Computed values

At the LDA level, a 2D sheet of lead(II) selenide (+1% in-plane uniaxial strain perpendicular to the shortest lattice vector) shows a hole effective mass (harmonic mean over directions) of 0.115 m_0.

At the GGA-PBE level, aluminium arsenate (I-4, #82) ((001)-plane biaxial strain: +0.8%) (remark: doubtful) shows a hole effective mass (harmonic mean over directions) of 6.345 m_0.

According to GGA-PBE, Ge3Si3N8 (Cc, #9) ((001) in-plane biaxial strain of +2.4%, no out-of-plane cell relaxation) (remark: doubtful) has a hole effective mass (harmonic mean over directions) of 1.330 m_0.

According to GLLB-SC, cubic PbZrO3 (Pm-3m) has a hole effective mass (harmonic mean over directions) of 0.607 m_0.

According to AM05, antifluorite potassium telluride (+4.5% shear, axes [001] and [110]) (remark: doubtful) has a hole effective mass (harmonic mean over directions) of 2.442 m_0.

At the GGA-PBEsol level, MgCdSnGeO6 (R3, #146) shows a hole effective mass (harmonic mean over directions) of 2.312 m_0.

According to WC, niobia (Pbam, #55) has a hole effective mass (harmonic mean over directions) of 4.000 m_0.

At the r²SCAN level, Sr2OBr2 (Cmmm, #65) (remark: doubtful) shows a hole effective mass (harmonic mean over directions) of 1.528 m_0.